## titanium gallium carbide (Ti2GaC) in R-3m
HSE06 results
density of states within about 0.2 eV of the Fermi level: 0.254 states/eV per atom
mean Fermi velocity: 5.852 10⁵ m/s